Calculations on a (001)-oriented surface of Rh2Mn2Sb [P4/nmm] with DFT (r2SCAN) yield an Ead of O using r²SCAN of 1.51 eV, a CO adsorption energy (r2SCAN) of -0.70 eV and a r2SCAN adsorption energy of O relative to that of CO of 2.21 eV. With DFT (r2SCAN), we obtain for Na3Ga3WO14As2 [P321] a magnetic moment of 0.00 μ_B/atom.